DFT results

With r²SCAN with HSE06 band edges, we obtain for substitutional cobalt on the zinc site (Co_Zn) in monoclinic ZnMo2O7 (space group P21) a transition level above valence band (+3/+2) of 0.09 eV. Calculations on a missing hafnium atom (v_Hf) in tetragonal Hf2Pd2AlSb (space group I-42d) with HSE06 (remark: further charges may be stable) yield a transition level above valence band (-1/-2) of 0.45 eV, a transition level below conduction band (-1/-2) of 0.23 eV, a transition level above valence band (-2/-3) of 0.50 eV, a transition level below conduction band (-2/-3) of 0.19 eV, a transition level above valence band (-3/-4) of 0.68 eV and a transition level below conduction band (-3/-4) of 0.01 eV. Calculations on holes trapped by the film itself in amorphous Si2N2O (mean over sites) with HSE06 (remark: this method failed its lab check in oxides; a learned potential made the glass; often metastable) yield a transition level above valence band (+2/+1) of -0.50 eV, a transition level above valence band (+2/0) of -0.02 eV and a transition level below conduction band (+2/0) of 4.80 eV. Calculations on a nitrogen self-interstitial (N_i) in cubic aluminum nitride (AlN) (space group F-43m) with r²SCAN with HSE06 band edges (remark: further charges may be stable) yield a transition level above valence band (+3/+2) of 0.09 eV and a transition level below conduction band (+3/+2) of 4.47 eV.